{"compound": "bare Cu(111) slab", "system": "reaction C3H7O* → C3H7* + O* at a full inhibitor layer of isopropanol (bound by iPrOH → C3H7O* + ½ H2; 3.4 per nm²), supercell area of 1.48 nm²", "method": "r²SCAN+rVV10", "partial charge of the reacting Cu atom at the transition state from Bader analysis [e]": 0.31, "partial charge of the reacting C atom at the transition state from Bader analysis [e]": -0.01, "partial charge of the reacting O atom at the transition state from Bader analysis [e]": -0.97}